DFT results

GaAlNP [R3m, #160] / MACE-MPA-0 (machine-learned potential) / shear modulus (Hill average) 42.84 GPa / Young's modulus (Hill average) 110.7 GPa / elastic constant C11 144.6 GPa / elastic constant C12 58.53 GPa / elastic constant C13 49.77 GPa / elastic constant C33 195.0 GPa
HfTi₂SiO₈ [Pm, #6] / WC / shear modulus (Hill average) 119.3 GPa / Young's modulus (Hill average) 306.4 GPa / Poisson's ratio (Hill average) 0.284
AgCrSeTe [R3m, #160] / PET-OMat-S (machine-learned potential) / shear modulus (Hill average) 4.01 GPa / Young's modulus (Hill average) 11.65 GPa / elastic constant C11 56.29 GPa / elastic constant C12 46.85 GPa / elastic constant C13 34.22 GPa / elastic constant C33 47.81 GPa
ordered AlP₀.₇₅As₀.₂₅ [R3m, #160] / MACE-MPA-0 (machine-learned potential) / shear modulus (Hill average) 41.95 GPa / Young's modulus (Hill average) 109.5 GPa / elastic constant C11 159.7 GPa / elastic constant C12 65.30 GPa / elastic constant C13 55.06 GPa / elastic constant C33 172.3 GPa
ZrTiInN [P6̄m2, #187] / SevenNet-0 (machine-learned potential) / shear modulus (Hill average) 43.42 GPa / Young's modulus (Hill average) 118.2 GPa / elastic constant C11 198.7 GPa / elastic constant C12 113.0 GPa / elastic constant C13 112.7 GPa / elastic constant C33 197.5 GPa
NaAgRe₂O₈ [I4̄, #82] / SevenNet-0 (machine-learned potential) / shear modulus (Hill average) 8.61 GPa / Young's modulus (Hill average) 23.45 GPa / highest zone-centre vibration of the computed cell 926.3 cm⁻¹ / energy of mixing from AgReO4 and NaReO4 in the I41/a structure -3.488 meV/atom / Poisson's ratio (Hill average) 0.363 / longitudinal speed of sound in a polycrystal 2.612 km/s
Hf₂ZnHgO₆ [R3, #146] / MACE-MPA-0 (machine-learned potential) / shear modulus (Hill average) 29.11 GPa / Young's modulus (Hill average) 78.75 GPa / highest zone-centre vibration of the computed cell 673.2 cm⁻¹ / Poisson's ratio (Hill average) 0.353 / longitudinal speed of sound in a polycrystal 3.732 km/s / transverse speed of sound in a polycrystal 1.780 km/s
Ge2SnN4 [Pm] / PET-OMAD-S (machine-learned potential) / shear modulus (Hill average) 32.24 GPa / Young's modulus (Hill average) 87.52 GPa / highest zone-centre vibration of the computed cell 860.5 cm⁻¹
ordered Si₀.₅Sn₀.₂₅Ge₀.₂₅ [Pmm2, #25] / DFT-r2SCAN / shear modulus (Hill average) 49.74 GPa / Young's modulus (Hill average) 121.5 GPa
In₂GeSiO₇ [Cm, #8] / DFT-PBEsol / shear modulus (Hill average) 51.94 GPa / Young's modulus (Hill average) 137.8 GPa / Poisson's ratio (Hill average) 0.327 / longitudinal speed of sound in a polycrystal 6.140 km/s / transverse speed of sound in a polycrystal 3.115 km/s / elastic Debye temperature 448.2 K
Sc2ZnSnO6 [R3] / SevenNet-0 (machine-learned potential) / shear modulus (Hill average) 55.10 GPa / Young's modulus (Hill average) 147.8 GPa / elastic constant C11 257.2 GPa / elastic constant C12 138.8 GPa / elastic constant C13 102.0 GPa / elastic constant C33 211.5 GPa
PdNiIn₃ [P3m1, #156] / PET-OMat-S (machine-learned potential) / shear modulus (Hill average) 38.37 GPa / Young's modulus (Hill average) 100.6 GPa / elastic constant C11 128.0 GPa / elastic constant C12 66.68 GPa / elastic constant C13 60.37 GPa / elastic constant C33 175.1 GPa
SnSi₃CGe₃ [Cm, #8] / PET-OMAD-S (machine-learned potential) / shear modulus (Hill average) 50.85 GPa / Young's modulus (Hill average) 128.1 GPa / Poisson's ratio (Hill average) 0.259 / Vickers hardness (empirical estimate) 7.678 GPa / longitudinal speed of sound in a polycrystal 5.791 km/s / transverse speed of sound in a polycrystal 3.301 km/s
CdMgZn₂Te₄ [Pm, #6] / PET-OMAD-S (machine-learned potential) / shear modulus (Hill average) 16.33 GPa / Young's modulus (Hill average) 43.32 GPa / highest zone-centre vibration of the computed cell 260.9 cm⁻¹ / energy of mixing from CdZn3Te4 and CdMg3Te4 in the Pm structure 13.06 meV/atom / Poisson's ratio (Hill average) 0.327 / longitudinal speed of sound in a polycrystal 3.478 km/s
CoAgAl₂ [P4/mmm, #123] / MACE-MPA-0 (machine-learned potential) / shear modulus (Hill average) 52.48 GPa / Young's modulus (Hill average) 140.0 GPa / elastic constant C11 216.8 GPa / elastic constant C12 96.45 GPa / elastic constant C13 122.7 GPa / elastic constant C33 155.1 GPa
ordered Mg₀.₅Zn₀.₅O [P4/mmm, #123] / rigid-ion Morse (force field) / shear modulus (Hill average) 106.4 GPa / Young's modulus (Hill average) 266.1 GPa / energy of mixing from MgO and ZnO in the Fm-3m structure 3.407 meV/atom / Poisson's ratio (Hill average) 0.251 / longitudinal speed of sound in a polycrystal 7.669 km/s / transverse speed of sound in a polycrystal 4.423 km/s
ZrSn₃O₈ [R3̄, #148] / DFT-PBEsol / shear modulus (Hill average) 102.7 GPa / Young's modulus (Hill average) 266.5 GPa / Poisson's ratio (Hill average) 0.297 / longitudinal speed of sound in a polycrystal 7.108 km/s / transverse speed of sound in a polycrystal 3.818 km/s / elastic Debye temperature 565.6 K
ordered MgS₀.₈Te₀.₂ [R3̄m, #166] / MACE-MPA-0 (machine-learned potential) / shear modulus (Hill average) 38.46 GPa / Young's modulus (Hill average) 96.28 GPa / elastic constant C11 112.2 GPa / elastic constant C12 40.58 GPa / elastic constant C13 37.47 GPa / elastic constant C33 126.9 GPa
PbSi₅C₆ [Cm, #8] / PET-MAD-S 1.6 (machine-learned potential) / shear modulus (Hill average) 145.8 GPa / Young's modulus (Hill average) 349.9 GPa / highest zone-centre vibration of the computed cell 876.3 cm⁻¹ / Poisson's ratio (Hill average) 0.200 / longitudinal speed of sound in a polycrystal 8.784 km/s / transverse speed of sound in a polycrystal 5.380 km/s
ordered Si₀.₈₇₅Ge₀.₁₂₅ [P4̄3m, #215] / DFT-PBE / shear modulus (Hill average) 61.00 GPa / Young's modulus (Hill average) 147.8 GPa / energy of mixing from Si and Ge in the Fd-3m structure 7.438 meV/atom / Poisson's ratio (Hill average) 0.211 / Vickers hardness (empirical estimate) 9.212 GPa / longitudinal speed of sound in a polycrystal 7.874 km/s
In4N3BrCl2 [Cm] / MACE-MPA-0 (machine-learned potential) (remark: doubtful: it relaxed to a cell whose proportions differ from the given one's by over 8%) / shear modulus (Hill average) 10.22 GPa / Young's modulus (Hill average) 27.19 GPa / highest zone-centre vibration of the computed cell 682.6 cm⁻¹ / energy of mixing from In4N3Cl3 and In4N3Br3 in the Cm structure -7.369 meV/atom / Poisson's ratio (Hill average) 0.331 / longitudinal speed of sound in a polycrystal 2.959 km/s
Ge2N2O [Cmc21] / DFT-r2SCAN / shear modulus (Hill average) 65.78 GPa / Young's modulus (Hill average) 157.0 GPa / Poisson's ratio (Hill average) 0.193 / longitudinal speed of sound in a polycrystal 6.164 km/s / transverse speed of sound in a polycrystal 3.800 km/s / elastic Debye temperature 520.4 K
ordered AlAs₀.₅P₀.₅ [P4/mmm, #123] / PET-OMat-S (machine-learned potential) / shear modulus (Hill average) 45.64 GPa / Young's modulus (Hill average) 118.3 GPa / energy of mixing from AlAs and AlP in the Fm-3m structure 18.54 meV/atom / Poisson's ratio (Hill average) 0.296 / longitudinal speed of sound in a polycrystal 6.448 km/s / transverse speed of sound in a polycrystal 3.471 km/s
WRuIr₂O₈ [P2/m, #10] / PET-OMat-S (machine-learned potential) / shear modulus (Hill average) 96.61 GPa / Young's modulus (Hill average) 257.3 GPa / highest zone-centre vibration of the computed cell 723.4 cm⁻¹ / energy of mixing from WRu3O8 and WIr3O8 in the P2/m structure -8.521 meV/atom
HfZrSiGeO₈ [I4̄m2, #119] / SevenNet-l3i5 (machine-learned potential) / shear modulus (Hill average) 88.23 GPa / Young's modulus (Hill average) 231.6 GPa / elastic constant C11 365.0 GPa / elastic constant C12 74.90 GPa / elastic constant C13 140.9 GPa / elastic constant C33 431.7 GPa
CdSnO₃ [R32, #155] / MACE-MPA-0 (machine-learned potential) / shear modulus (Hill average) 47.29 GPa / Young's modulus (Hill average) 127.3 GPa / elastic constant C11 225.1 GPa / elastic constant C12 132.7 GPa / elastic constant C13 90.08 GPa / elastic constant C33 186.4 GPa
Hg2Zn3S5 [R3m] / Stillinger-Weber (force field) / shear modulus (Hill average) 27.70 GPa / Young's modulus (Hill average) 75.05 GPa / elastic constant C11 130.0 GPa / elastic constant C12 67.17 GPa / elastic constant C13 63.23 GPa / elastic constant C33 127.2 GPa
In3GaSb4 [P-43m] / MACE-MPA-0+D3(BJ) (machine-learned potential) / shear modulus (Hill average) 18.77 GPa / Young's modulus (Hill average) 49.73 GPa / highest zone-centre vibration of the computed cell 197.8 cm⁻¹ / energy of mixing from InSb and GaSb in the F-43m structure 2.103 meV/atom / Poisson's ratio (Hill average) 0.325 / Vickers hardness (empirical estimate) 2.835 GPa
ordered InP₀.₆Sb₀.₄ [Imm2, #44] / PET-OMAD-S (machine-learned potential) / shear modulus (Hill average) 24.03 GPa / Young's modulus (Hill average) 62.59 GPa / Poisson's ratio (Hill average) 0.302 / Vickers hardness (empirical estimate) 3.629 GPa / longitudinal speed of sound in a polycrystal 4.010 km/s / transverse speed of sound in a polycrystal 2.135 km/s
YAl3N4 [Cmmm] / DFT-PBE / shear modulus (Hill average) 136.2 GPa / Young's modulus (Hill average) 335.7 GPa / Poisson's ratio (Hill average) 0.232 / longitudinal speed of sound in a polycrystal 9.194 km/s / transverse speed of sound in a polycrystal 5.430 km/s / elastic Debye temperature 827.3 K
ordered Cs₀.₂₅Rb₀.₇₅Au [P4/mmm, #123] / DFT-PBE / shear modulus (Hill average) 7.05 GPa / Young's modulus (Hill average) 17.55 GPa / elastic constant C11 20.79 GPa / elastic constant C12 7.07 GPa
Sr₂Pt₃O₈ [R3̄m, #166] / SevenNet-0 (machine-learned potential) / shear modulus (Hill average) 37.68 GPa / Young's modulus (Hill average) 102.6 GPa / elastic constant C11 196.0 GPa / elastic constant C12 116.7 GPa / elastic constant C13 87.57 GPa / elastic constant C33 151.1 GPa